First-principles data

## transition state of the gas-phase protolysis Ti(N(CH3)2)4 + CH3CH(CH3)OH → Ti(CH3CH(CH3)O)(N(CH3)2)3 + HN(CH3)2, singlet pathway
ωB97X-D3(BJ) results
length of the breaking Ti–N bond: 2.10 angstrom
Ti-N Mayer bond order (breaking bond): 0.70
length of the breaking H–O bond: 1.10 angstrom
H-O Mayer bond order (breaking bond): 0.62
length of the forming Ti–O bond: 2.19 angstrom
Mayer bond order (MBO) of the Ti–O bond being formed: 0.41

## amorphous In-Zn oxide (In:Zn = 1:3), In atom (bonded to 6 O; 3.64 Å from the defect) at an O vacancy with one H 3.4 Å away (charge -1; as H on metal; the missing O was bonded to 3 In and 1 Zn; the metals nearest to the vacant site are In at 1.7 Å, Zn at 2.0 Å, Zn at 2.2 Å, Zn at 2.7 Å and Zn at 3.0 Å)
r²SCAN results
remark: such values missed their lab check, which had only other elements; a learned potential made the glass; it may ionize in a larger cell; metals trap two of the electrons, and in HSE06 such forms are almost never as stable as charge +1
C_Q(¹¹⁵In): 306 MHz
η_Q: 0.36

## sapphire (aluminum(III) oxide), Na incorporated on the Al sublattice, net magnetization 1 μB (q = -1), 0 μB (q = -2)
HSE results
remark: such energies were too low in their lab check
vertical emission energy for radiative capture of an electron by the defect in charge state -1: 4.99 eV
vertical absorption energy for exciting an electron from the defect at charge -2 to the conduction band: 7.62 eV
vertical optical emission energy, defect to valence band, charge -2 before capture: 0.49 eV
vertical valence-band-to-defect transition energy, initial charge -1: 3.13 eV

## non-crystalline In–Ga–Zn oxide with [In]:[Ga]:[Zn] = 1:3:6, O atom (bonded to 2 Ga and 1 Zn at 1.82 to 1.97 Å), non-defective cell, melt-quench realization 6
HSE06 on r2SCAN geometries results
remark: such values missed their lab check; a learned potential made the glass
nuclear quadrupole coupling constant C_Q of ¹⁷O: 4.43 MHz